Simulation summary

compound; symmetry; theory; remark; E_f [eV atom⁻¹]; lab value
ordered W0.6Mo0.4N; No. 8; PET-OMAD-S (machine-learned potential); -; -0.4; -
SnGeTe2; P4/mmm; AM05; doubtful: it includes the strain energy of another functional's geometry; -0.2; -
Bi2Sb2S3Se3; No. 8; PET-OMAD-S+D3(BJ) (machine-learned potential); -; -0.3; -
Sc2CO; No. 187; PBEsol; -; -1.8; -
Y3InO6; Pc; r2SCAN; -; -3.3; -
Ta2W2GeSi7; No. 8; rSCAN; doubtful: it includes the strain energy of another functional's geometry; -0.3; -
K2TiF6; P-3m1; PBE; -; -3.2; -
ordered CsCl0.5Br0.5; No. 166; r²SCAN+SOC; doubtful: it includes the strain energy of another functional's geometry; -2.2; -
Li8SiGeO8; No. 38; PBEsol; -; -2.2; -
rhombohedral LaAlO3; No. 167; SCAN; doubtful: it includes the strain energy of another functional's geometry; -3.7; formation enthalpy = -1801.6 kJ/mol (perovskite, 298 K)
Cd2HgZn2S5; No. 160; LDA; doubtful: it includes the strain energy of another functional's geometry; -0.7; -
La4Hf3TiO14; No. 166; r2SCAN; -; -3.9; -
Al2O3; No. 160; PBEsol; -; -3.0; Al2O3 (rhombohedral, R-3c): formation enthalpy = -1675.7 kJ/mol, or -3.4735 eV/atom (298 K)
CoFe; No. 166; PBE; -; 0.1; -
Ga2Al3P4As; No. 8; r2SCAN; doubtful: it includes the strain energy of another functional's geometry; -0.6; -
Hf3P2S3; No. 189; PET-OMAD-S (machine-learned potential); -; -1.2; -